amorphous InGaZnO<sub>4</sub> (a-InGaZnO<sub>4</sub>), Ga atom (bonded to 5 O; 3.92 Å from the defect) at an O vacancy holding two H (charge 0; as two H on metals; the missing O was bonded to 1 In and 2 Ga; nearest metals Ga at 2.0 Å, Ga at 2.0 Å, In at 2.4 Å, Zn at 2.9 Å and Zn at 3.0 Å) / r²SCAN (remark: such values missed their lab check; a learned potential made the glass) / quadrupole interaction constant C_Q of the ⁷¹Ga nucleus: 20.2 MHz / EFG asymmetry parameter η: 0.18
In-Ga-Zn oxide (amorphous, 2:2:1 metal atomic ratio), Ga atom (bonded to 5 O at 1.88 to 1.99 Å), quenched sample no. 5, free of defects / r²SCAN with semicore states (remark: such values missed their lab check; a learned potential made the glass; the sign means little, as η is near 1) / quadrupole interaction constant C_Q of the ⁷¹Ga nucleus: -18.0 MHz
amorphous Ga-Zn oxide (Ga:Zn = 1:2), Ga atom (bonded to 4 O; 3.58 Å from the defect) at interstitial H (charge +1; as a hydroxyl; nearest metals Ga at 2.4 Å, Zn at 2.5 Å, Zn at 2.6 Å, Ga at 2.8 Å and Zn at 3.1 Å) / LAK on r²SCAN geometries (remark: such values missed their lab check; a learned potential made the glass) / quadrupole interaction constant C_Q of the ⁷¹Ga nucleus: -10.6 MHz
amorphous Ga<sub>2</sub>O<sub>3</sub> (a-Ga<sub>2</sub>O<sub>3</sub>), Ga atom (bonded to 4 O; 2.76 Å from the defect) at an O vacancy holding one H (charge -1; as H on metal; the missing O was bonded to 3 Ga; nearest metals Ga at 1.7 Å, Ga at 1.9 Å, Ga at 2.3 Å, Ga at 3.4 Å and Ga at 3.6 Å) / LAK on r²SCAN geometries (remark: such values missed their lab check; a learned potential made the glass; metals trap two of the electrons, and in HSE06 such forms are almost never as stable as charge +1) / quadrupole interaction constant C_Q of the ⁷¹Ga nucleus: 20.6 MHz
amorphous In-Ga-O with In:Ga = 1:2, Ga atom (bonded to 5 O; 2.49 Å from the defect) at interstitial H (charge +1; as a hydroxyl; nearest metals Ga at 2.5 Å, Ga at 2.6 Å, In at 2.7 Å, Ga at 2.7 Å and In at 2.9 Å) / LAK on r²SCAN geometries (remark: such values missed their lab check; a learned potential made the glass; includes a lasting rearrangement of the glass) / quadrupole interaction constant C_Q of the ⁷¹Ga nucleus: 18.6 MHz
In-Ga-Zn oxide (amorphous, 1:4:1 metal atomic ratio), Ga atom (bonded to 4 O; to 5 O without the defect; 3.40 Å from the defect) at an O vacancy (charge 0; the missing O was bonded to 1 In and 2 Ga; nearest metals Ga at 1.3 Å, Ga at 1.6 Å, In at 2.2 Å, In at 3.4 Å and Ga at 3.4 Å) / LAK on r²SCAN geometries (remark: such values missed their lab check; a learned potential made the glass) / quadrupole interaction constant C_Q of the ⁷¹Ga nucleus: 14.0 MHz
In-Ga-Zn oxide (amorphous, 2:3:1 metal atomic ratio), Ga atom (bonded to 4 O; 3.13 Å from the defect) at an O vacancy holding one H (charge +1; as H on metal; the missing O was bonded to 1 In and 2 Ga; nearest metals Ga at 1.7 Å, In at 2.0 Å, Ga at 2.8 Å, Ga at 2.9 Å and Ga at 3.3 Å) / HSE06 on r²SCAN geometries (remark: such values missed their lab check; a learned potential made the glass) / quadrupole interaction constant C_Q of the ⁷¹Ga nucleus: -23.2 MHz
amorphous In-Ga oxide (In:Ga = 3:1), Ga atom (bonded to 4 O; 3.99 Å from the defect) at an O vacancy holding one H (charge +1; as H on metal; the missing O was bonded to 3 In and 1 Ga; nearest metals Ga at 1.7 Å, In at 2.2 Å, In at 2.5 Å, Ga at 3.3 Å and In at 3.4 Å) / r²SCAN (remark: such values missed their lab check; a learned potential made the glass) / quadrupole interaction constant C_Q of the ⁷¹Ga nucleus: 26.1 MHz / EFG asymmetry parameter η: 0.59
amorphous Ga-Zn-O with Ga:Zn = 5:1, Ga atom (bonded to 4 O; 3.48 Å from the defect) at interstitial H (charge -1; as H on metal; nearest metals Ga at 1.5 Å, Ga at 1.8 Å, Ga at 3.0 Å, Ga at 3.1 Å and Ga at 3.2 Å) / HSE06 on r²SCAN geometries (remark: such values missed their lab check; a learned potential made the glass; usually not the lowest form at this charge) / quadrupole interaction constant C_Q of the ⁷¹Ga nucleus: 14.1 MHz
In-Ga-Zn oxide (amorphous, 1:3:2 metal atomic ratio), Ga atom (bonded to 4 O at 1.83 to 1.89 Å), quenched sample no. 4, free of defects / r²SCAN (remark: such values missed their lab check; a learned potential made the glass) / quadrupole interaction constant C_Q of the ⁷¹Ga nucleus: 13.8 MHz / EFG asymmetry parameter η: 0.20